Simulation summary

Li₄EuIn (No. 139) by r²SCAN → largest atomic moment 7.02 μB, magnetisation 0.59 T, size of the spin polarisation at Fermi level 29 %, lead of parallel spins over the best other order 9 meV per magnetic atom
Ba2O (R-3m) by r2SCAN+rVV10 (remark: the magnetic order is undecided) → largest atomic moment 0.04 μB, magnetisation 0.03 T, size of the spin polarisation at Fermi level 38 %
CoIn₃Al₈Sb₁₂ (No. 1) by r2SCAN+rVV10 → largest atomic moment 2.06 μB, magnetisation 0.03 T, size of the spin polarisation at Fermi level 96 %, lead of parallel spins over the best other order 14 meV per magnetic atom
La₅Pb₄ (No. 62) by r2SCAN+rVV10 (remark: the magnetic order is undecided) → largest atomic moment 0.12 μB, magnetisation 0.03 T, size of the spin polarisation at Fermi level 36 %